DFT results

Compound; Case; Theory; Remark; Core-level Cu 2p3/2 binding energy (from the Fermi level, calibrated to one measured line) [eV]; Core-level Cu 2p3/2 binding-energy shift (relative to the substrate's own line) [eV]; Initial-state part of the Cu 2p3/2 shift (relative to the substrate's own line) [eV]; Final-state (screening) part of the Cu 2p3/2 shift (relative to the substrate's own line) [eV]
Cu(100) (clean surface); "surface Cu atom (bonded to 8 Cu, and to N of the adsorbate; 0.2 Å above the adsorbate-free surface's top heavy atom; one of 2 alike) beside the adsorbed product of the step SiMe3(NMe2) → SiMe3* + NMe2*, surface coverage 0.99 nm⁻²"; r²SCAN ΔSCF on r²SCAN+rVV10 geometries; "its lab check passed, but had no case like this; the product may have lower forms"; 932.38; -0.43; -0.40; -0.03